Crystal  Space group  Functional  Formation energy [eV per atom]
V4W3Al  Im-3m  r²SCAN  -0.16
YMnB  P4/nmm  r²SCAN  -0.32